The etch step (*Ge)(*GeF)GeF2 + H2O(g) → (*Ge)GeF2(OH) + *GeHF (H2O breaking the Ge-Ge chain bond; once the site has reacted with 1 F2) on (110) surface of germanium with every outermost atom terminated by a single fluorine atom (cell area 1.36 nm²) was studied in RPBE//r²SCAN+rVV10 (remark: r2SCAN+rVV10 missed its lab check on barriers), where its activation energy from the adsorbed state equals 1.39 eV, its saddle-point energy relative to the separated-reactant asymptote equals 1.17 eV and its backward activation energy E<sub>a</sub>,b equals 0.63 eV.
The O-Zr pair (O<sub>N</sub>–Zr<sub>Al</sub>) in 2H-aluminium nitride (charge 0, spin 1, about Cs symmetry, nucleus: Al with 4 N at 1.84 to 1.90 Å, 3.26 Å from the atom with the most spin, mean of 2 alike) was studied in hybrid DFT (HSE06) (remark: the ground state is unsure), where its net unpaired spin inside the atomic Voronoi polyhedron equals 0.012 electrons, its integrated s spin density inside the atomic PAW sphere equals 0.003 electrons, its p contribution to the site's PAW-sphere spin magnetisation equals 0.004 electrons and its atomic d spin population ρ<sub>d</sub> (PAW sphere) equals 0.001 electrons.
Within rev-vdW-DF2 with HSE06 band edges, an Au interstitial defect (Au<sub>i</sub>) in ordered InAs<sub>0.25</sub>P<sub>0.75</sub> (space group P-43m) (atomically ordered alloy, each species in equilibrium with its pure elemental phase) (remark: a lower state may be missing; not checked against measurements) is found to have a formation energy with the Fermi level at midgap of 1.67 eV and a preferred defect charge q with the electron chemical potential at mid-gap of 1 e.
Within optB88-vdW//rev-vdW-DF2, the reaction Ru(C2H5)Cp(CO)2* → RuCp(CO)2* + C2H5* on Ru(0001) precovered with 5.0 C2H5 per nm² (supercell area of 1.59 nm²) (remark: the same calculation in rev-vdW-DF2 missed its lab check on clean surfaces' barriers; the layer rearranges into a higher form than its reference, and a lower one may exist; the search may have missed a lower arrangement of the layer; it binds differently on the clean surface) is found to have a difference in gas-referenced transition-state energy between the covered and clean surfaces (covered − clean) of 1.57 eV.
Within RPBE on r²SCAN geometries, Ti-for-Hf substitution in amorphous Hf<sub>41</sub>Si<sub>11</sub>N<sub>48</sub> (unweighted average over sites) (remark: not checked against measurements; a learned potential made the glass; sites were chosen for an easy hop of the host's atom) is found to have an E<sub>b</sub>(solute–V_Hf), neighbouring pair, positive for attraction of -0.26 eV, a vacancy-mediated migration barrier into an adjacent Hf vacancy of 1.11 eV and a ΔE<sub>a</sub> vs Hf self-diffusion, vacancy hop (barrier difference − binding) of -0.29 eV.
Within optB88-vdW//rev-vdW-DF2, the reaction Cu(hfac)(cod)* → Cu(CF3C(O)CC(CF3)O)(cod)* + H* on Al/Cu-terminated θ-CuAl2(101) (cod: 1,5-cyclooctadiene, hfac: hexafluoroacetylacetonate) (remark: this method puts whole depositions too far uphill) is found to have a ΔE of reaction with adsorbates at infinite separation of 0.77 eV.
Al at the Mo/TaN coincidence phase boundary, (110) plane of Mo against the N-terminated (0001) plane of WC-type TaN (one impurity atom per 1.05 nm², near-coincidence match of 15:14 surface cells, in-plane rotation 0.4°, misfit accommodated by straining TaN 1.4% and -0.7%) was studied in RPBE (remark: the same calculation in r2SCAN missed its lab check; an idealized interface, with no sites tried inside the TaN; the fracture surfaces are metastable), where its free-surface minus interface segregation energy per solute atom (Rice-Wang, negative = embrittling), with the solute on the TaN fracture surface equals -0.96 eV.
P42/nmc tetragonal HfO<sub>2</sub>, La on 6.25% of cation sites, compensating O vacancies on 1.56% of O sites (ε<sub>xx</sub> = ε<sub>yy</sub> = -1% referred to the polar phase's (001) plane, this phase's own lowest-energy orientation, one SQS realization, Hf<sub>30</sub>La<sub>2</sub>O<sub>63</sub>) was studied in HSE06 on r²SCAN+rVV10 geometries (remark: not checked against measurements; the tetragonal cell is distorted, and is tetragonal only on average), where its highest occupied electronic level measured from that of the polar Pca2_1 film, with energies lined up at the anions equals 0.07 eV and its CBM relative to the polar Pca21 film's CBM, anion-aligned equals 0.80 eV.
Within DFT (PBEsol), Ba-doped antipolar orthorhombic Pbca Hf<sub>0.5</sub>Zr<sub>0.5</sub>O<sub>2</sub> with 3.12% Ba on the cation sites and 1.56% charge-compensating O vacancies on the O sites (ε<sub>xx</sub> = ε<sub>yy</sub> = -3% referred to the polar phase's (111) plane, this phase's own lowest-energy orientation, one SQS realization, Zr<sub>16</sub>Hf<sub>15</sub>BaO<sub>63</sub>) (remark: not checked against measurements) is found to have an energy relative to the polar o-phase (Pca2_1) film of -32.8 meV per formula unit.
An O interstitial defect (O<sub>i</sub>) in niobium(III) nitride (space group P-6m2) (ground-state configuration, O adjacent to 3 Nb and 6 N, for H<sub>2</sub>O reacting to give dissolved O and free H<sub>2</sub>) was studied in r²SCAN+rVV10 on rescaled r²SCAN geometries (remark: not checked against measurements), where its solution energy E<sub>sol</sub> excluding zero-point energy equals 2.56 eV and its solution energy with zero-point vibrational energy (ZPVE) evaluated at the r2SCAN level equals 2.39 eV.
the F_O defect in a-Ga-Zn-O (Ga/Zn = 1/1) (at an O site with original Ga–O bond lengths of 1.85, 1.86 and 1.87 Å) was studied in DFT (r2SCAN) (remark: a learned potential made the glass; not checked against measurements; one site in one model; the ion has left its site, so it's more like an interstitial near a neutral vacancy; includes a lasting rearrangement of the glass), where its (+/-) transition level below the conduction band equals -0.46 eV.
Within DFT (r2SCAN), Mn on Sn's site in rutile SnO2 (space group P42/mnm) (net spin 3 μB at charge 0 and 4 μB at charge -1) (remark: one charge would lose its carrier to a band; this method missed its lab check) is found to have a (0/-) acceptor level above the valence band of 2.14 eV and a (0/-) acceptor level below the conduction band of -0.36 eV.